formula	symmetry	case	theory	VBM depth below vacuum [eV]
Rb2PbS3	C2/m	(010) surface	r2SCAN	5.54
BeGaSiN3	Cc	(010) surface	r2SCAN	6.16
Rb2HgH4	Pnma	(001) surface	r2SCAN	4.15
Ga3BO6(1 0 1) surface	Pnma	-	r2SCAN+rVV10	7.30
Sc4O3N2(0 0 1) surface	Cmcm	-	r2SCAN	5.22
Sr3Cl2F4(0 0 1) surface	I4/mmm	-	r2SCAN	8.05
alpha-CoV2O6(2 0 1) surface	-	-	r2SCAN+U+rVV10	8.00
Cs4CaH4S(3 1 0) surface	I4/m	-	r2SCAN+rVV10	2.95